In experiments on ZnSe (F-43m), the band gap is 2.8 eV (bulk). In experiments on ZnSe (zincblende, F-43m), the band gap is 2.82 eV (direct). At the GW (G₀W₀@r2SCAN) level, 6H-ZnSe (P63mc) shows a computed least direct gap of 2.70 eV, a quasiparticle weight at valence top of 0.78, a quasiparticle weight at conduction bottom of 0.81, a computed band gap with spin-orbit coupling of 2.58 eV and a computed least direct gap with spin-orbit coupling of 2.58 eV.